1. CaMg2Bi2 in P-3m1, +1% biaxial strain in the (0001) plane: PBE+D3(BJ) min. optical phonon freq. at Γ (imag. as negative) 61.17 cm⁻¹
2. B20 CoSi in P213: DFT-PBE min. optical phonon freq. at Γ (imag. as negative) 196.3 cm⁻¹
3. spinel Y₂ZnSe₄: MACE-MPA-0 (machine-learned potential) min. optical phonon freq. at Γ (imag. as negative) 48.23 cm⁻¹
4. Ru₃Co₂Ni₃ in P-4m2, tetragonal: PET-OMat-S (machine-learned potential) min. optical phonon freq. at Γ (imag. as negative) 126.9 cm⁻¹
5. Mg₃SSeTe in P3m1, trigonal: DFT-r2SCAN min. optical phonon freq. at Γ (imag. as negative) 26.71 cm⁻¹
6. ZrSi₅C₆ in P3m1, trigonal: DFT-PBE min. optical phonon freq. at Γ (imag. as negative) 16.52 cm⁻¹
7. Co₃Pt₂Ni₃ in Pm, monoclinic: EAM (force field) min. optical phonon freq. at Γ (imag. as negative) 66.60 cm⁻¹
8. ordered In₀.₅Ga₀.₅P in P3m1, trigonal, under biaxial strain of -4.5% in the (0001) plane, other dimensions fixed: MACE-MPA-0+D3(BJ) (machine-learned potential) min. optical phonon freq. at Γ (imag. as negative) 34.84 cm⁻¹
9. barium copper sulfide fluoride (BaCuSF) in P4/nmm, tetragonal, using the BaCuSeF cell parameters: DFT-PBEsol min. optical phonon freq. at Γ (imag. as negative) 26.84 cm⁻¹, mean high-frequency relative permittivity 5.686, polarization-averaged long-wavelength refractive index 2.385
10. CuBi in P6₃/mmc, hexagonal, +3.6% uniaxial deformation along [1-100]: PET-MAD-S 1.6 (machine-learned potential) min. optical phonon freq. at Γ (imag. as negative) 49.83 cm⁻¹
11. MgGa₂As₂ in R-3m, rhombohedral: DFT-PBE min. optical phonon freq. at Γ (imag. as negative) 68.01 cm⁻¹
12. stannite Cu2CdSnSe4 in I-42m, -2.4% biaxial strain in the (001) plane, other dimensions held: DFT-r2SCAN min. optical phonon freq. at Γ (imag. as negative) 40.70 cm⁻¹